DFT results

Within transition-state theory on r2SCAN+rVV10, ZrCl4 adsorbed on a full inhibitor layer of (dimethylamino)trimethylsilane (bound by SiMe3(NMe2) + H* → SiC3H9* + C2H7N; 2.8 per nm²) on a-SiO₂ with a surface OH coverage of 4.1 per nm² (surface cell area 1.45 nm²) (remark: not checked against measurements; one patch of a glass that a learned potential made; the slab has a lower form; with estimated vibrations) is found to have a Arrhenius activation energy of molecular desorption (250 °C) of 0.45 eV, a log10 of the prefactor of molecular desorption in s⁻¹ (250 °C) of 16.4, a log10 of the rate constant of molecular desorption in s⁻¹ (150 °C) of 11.0, a log10 of the rate constant of molecular desorption in s⁻¹ (250 °C) of 12.0 and a log10 of the rate constant of molecular desorption in s⁻¹ (350 °C) of 12.7. the aqueous cleavage of the Si-O bond of Si(OSiH3)F2-OSiH3 (a cluster model of SiO2) by water (helped by NH4⁺) (3 further explicit waters, etchant at 1 mol/L, associative path) was studied in ωB97M-V/SMD//B3LYP-D4 (remark: this method missed its lab check), where its Gibbs energy barrier at 25 °C (largest rise from the reactants or any minimum reached first) equals 55.0 kJ/mol, its log10 of the Eyring rate per bond in s⁻¹ (25 °C, 1 mol/L of etchant) equals 3.2 and its log10 of the second-order Eyring rate constant per bond in L mol⁻¹ s⁻¹ (25 °C, dilute limit) equals 3.2. an isolated pair of neutral Na and Hg atoms (lowest electronic state found, head-on collision, by centre-of-mass energy) was studied in scalar-relativistic Hartree-Fock (remark: not checked against measurements), where its distance of closest approach (at 1000 eV) equals 0.548 Å and its distance of closest approach (at 3000 eV) equals 0.3766 Å. Within ωB97M-V/SMD//B3LYP-D4 with no outer waters, the aqueous conversion of [Cd(HO2)(H2O)5]⁺ (octahedral, singlet, ligand bound by 1 O, protonated at O) to [Cd(HO2)(H2O)4]⁺ (trigonal bipyramidal, singlet, ligand bound by 1 O, protonated at O) (balanced by liquid water; ligand, in any protonation state: peroxide) (remark: not checked against measurements; a structure keeps a stray imaginary mode) is found to have a standard Gibbs energy change at 25 °C of 6.3 kJ/mol. Within harmonic transition-state theory on optB88-vdW//rev-vdW-DF2, the elementary step SiHF₃* → SiF₃* + H* on the Ni-terminated (100) surface of δ-Ni₂Si (axes b < a < c) (remark: the same calculation in rev-vdW-DF2 missed its lab check on barriers; it probably has a faster way to split) is found to have a log10 of the forward rate constant in s⁻¹ (200 °C) of 12.7, a log10 of the forward rate constant in s⁻¹ (300 °C) of 12.9, a log10 of the forward rate constant in s⁻¹ (400 °C) of 13.0, a log10 of the backward rate constant in s⁻¹ (300 °C, per site at unit coverages) of 11.6 and a log10 of the reaction probability per collision from the gas (300 °C) of 0.0. Within scalar-relativistic MP2, a free pair of neutral platinum and bismuth atoms (zero of energy at infinitely separated atoms, lowest electronic state obtained) (remark: not checked against measurements; lacks spin-orbit coupling, which matters here) is found to have an interaction energy (1.2 Å apart) of 165.5 eV, an interaction energy (1.3 Å apart) of 106.9 eV, an interaction energy (1.4 Å apart) of 68.14 eV, an interaction energy (1.5 Å apart) of 42.48 eV, an interaction energy (1.6 Å apart) of 25.42 eV and an interaction energy (1.8 Å apart) of 7.114 eV. Within ωB97X-D3(BJ), the gas-phase ligand exchange ScCl3 + Al(C2H5)3 → Sc(C2H5)Cl2 + Al(C2H5)2Cl is found to have a Sc-C distance (new bond in the first product) of 2.11 Å, a Sc-C Mayer bond order (new bond in the first product) of 1.00, a Hirshfeld charge on the Sc in the first product of 0.61 e, a Al-Cl distance (new bond in the second product) of 2.11 Å, a Al-Cl Mayer bond order (new bond in the second product) of 1.14 and a Hirshfeld charge on the Al in the second product of 0.56 e. Within r²SCAN, BAs (F4̄3m, No. 216) (pure shear stress on the (111) plane in the [1̄1̄2] direction) is found to have a distance between the B-As neighbours that the load stretches most (at 0% shear strain) of 2.072 Å, a distance between the B-As neighbours that the load stretches most (at 1.4% shear strain) of 2.073 Å, a distance between the B-As neighbours that the load stretches most (at 3.5% shear strain) of 2.074 Å, a distance between the B-As neighbours that the load stretches most (at 7% shear strain) of 2.080 Å, a distance between the B-As neighbours that the load stretches most (at 10.5% shear strain) of 2.089 Å and a distance between the B-As neighbours that the load stretches most (at 14% shear strain) of 2.103 Å. the intermediate in the aqueous cleavage of the Si-Cl bond of SiH2(SiH3)-Cl (a cluster model of silicon after a halogen's etch) by acid hydrolysis with H3O⁺ (3 further explicit waters, etchant at 1 mol/L, associative path; at this point: adduct) was studied in ωB97M-V/SMD//B3LYP-D4, where its Si-Cl Wiberg bond order (bond to the leaving group) equals 0.67, its intrinsic atomic orbital charge on the central Si equals 0.64 e, its intrinsic atomic orbital charge on the leaving Cl equals -0.50 e and its Si-O Wiberg bond order (new bond) equals 0.21. Within r²SCAN, an O atom (bonded to 1 In, 1 Ga and 2 Zn; 3.95 Å from the defect) at an O vacancy holding one H (charge -1; as H on metal; the missing O was bonded to 1 Ga and 2 Zn; nearest metals Zn at 1.3 Å, Zn at 1.6 Å, Ga at 1.7 Å, In at 3.1 Å and Zn at 3.5 Å) in underdense amorphous InGaZnO₄ of density 5.24 g/cm³ (remark: not checked against measurements; a learned potential made the glass; metals trap two of the electrons, and in HSE06 such forms are almost never as stable as charge +1; without the cell's charged background, about 0.2 eV higher per unit of positive charge; with the core hole its sign may differ) is found to have an initial-state O 1s binding-energy shift (relative to its element's mean in the defect-free film) of -0.03 eV and an initial-state O 1s binding-energy shift (relative to the same atom without the defect) of 0.03 eV. the equilibrium C₃H₆NO₂S⁻(aq) ⇌ C₃H₅NO₂S²⁻(aq) + H⁺(aq) (ligand, in any protonation state: L-cysteinate) was studied in PBE0-D3(BJ)/SMD//B3LYP-D4 with 12 explicit outer waters (remark: the method's mean absolute error on like measurements is 1.6 log units), where its pKa at 25 °C equals 7.8. Within GGA-PBEsol, perovskite CaTiO₃ with 2 substitutional Y_Ca and 1 V_Ca in 8 formula units (unstressed, most stable arrangement identified, Pm space group, pseudo-cubic notation with a ≤ b ≤ c) (remark: not checked against measurements) is found to have a lattice constant a of 3.786 Å, a lattice constant b of 3.789 Å, a lattice constant c of 3.819 Å and a volume per formula unit of 54.77 Å³. The reaction O-H* + Hf(NMe2)4 → O-Hf(NMe2)3* + HNMe2 (Hf(NMe2)4 = tetrakis(dimethylamido)hafnium) at a full inhibitor layer of aniline (bound by aniline + OH* → C6H6N* + H2O; 2.7 per nm²), less one molecule per cell, on a-TiO₂ with a surface OH coverage of 4.1 per nm² (surface cell area 1.46 nm²) was studied in rev-vdW-DF2//r2SCAN+rVV10 (remark: not checked against measurements; from a constrained structure, not a true saddle; one patch of a glass that a learned potential made), where its transition-state energy (relative to the separated reactants) equals -1.35 eV, its activation barrier (from the adsorbed state) equals 0.59 eV and its shift of the transition-state energy by the inhibitor (inhibited less uninhibited surface, each at its best site) equals 0.42 eV. tetragonal (P42/nmc) Hf0.5Zr0.5O2 with Be on 3.12% of the cation sites and compensating vacancies on 1.56% of the O sites (clamped to the polar phase's (111) plane at 0% biaxial strain, in its own lowest orientation, one quasi-random Zr16Hf15BeO63 cell) was studied in r²SCAN (remark: the same calculation in r2SCAN+rVV10 missed its lab check; the tetragonal cell is distorted, and is tetragonal only on average), where its mean static permittivity (at fixed strain) equals 60.0, its static permittivity normal to the film (at fixed strain, with its fourfold axis at about 55° to the film's normal) equals 43.2, its lowest principal static permittivity (at fixed strain) equals 20.3, its middle principal static permittivity (at fixed strain) equals 49.1 and its highest principal static permittivity (at fixed strain) equals 110.5. Within optB88-vdW//rev-vdW-DF2, TiCp adsorbed on Si-terminated C54-TiSi2(111) (remark: the same calculation in rev-vdW-DF2 missed its lab check) is found to have a formation energy (against Ti(s), CH4(g) and H2(g)) of 3.07 eV. Within ωB97M-V//ωB97X-D3(BJ), gaseous SiPhCl3 (name: trichloro(phenyl)silane) is found to have a C 2p share of the orbital emptied by vertical ionization of 97 % and a root-mean-square radius of the orbital emptied by vertical ionization of 1.8 Å.